DFT results

With HSEsol, we obtain for Ag8Cd15Al8SnS32 (I-4) a total magnetic moment per atom of 0.00 μB/atom. Calculations on bismuth diselenide (C2/m) with r2SCAN+rVV10 yield a V/N of 27.8 Å^3/atom.